Relaxed structures from a DFT study of the gas-phase insertion SiH(CH3)3 + SiF2 → CH3SiH(CH3)SiF2CH3

They can include metastable forms and fragments. Learned potentials proposed many of the starting structures.

A free molecule (3 C, 2 F, 10 H and 2 Si atoms, singlet), relaxed in ωB97X-D3(BJ):
17
pbc="F F F"
C -0.571 -1.858 0.696
H -1.606 -1.587 0.958
H -0.585 -2.327 -0.301
H -0.224 -2.611 1.422
Si 0.554 -0.357 0.7
H 0.507 0.295 2.042
C 2.317 -0.824 0.275
H 2.363 -1.282 -0.725
H 2.971 0.062 0.273
H 2.72 -1.547 1.002
Si -0.238 1.182 -0.863
C -1.929 1.884 -0.591
H -1.972 2.432 0.363
H -2.683 1.082 -0.562
H -2.194 2.579 -1.404
F -0.227 0.469 -2.307
F 0.798 2.407 -0.978
